Ba2InSbTe5 (space group Pnma) by r2SCAN+rVV10 shifted to the HSE06 gap -> n (E ∥ a, λ = 589 nm) 3.85, n (E ∥ b, λ = 589 nm) 4.35, index of refraction for c-polarized light (589 nm) 3.51
AuRhS2 (space group C2/c) by r2SCAN shifted to the HSE06 gap -> principal refractive index at 589 nm (axis nearly normal to the ab plane) 4.04, refractive index at 589 nm in a direction 9° from the a axis 4.99, n (E ∥ b, λ = 589 nm) 4.77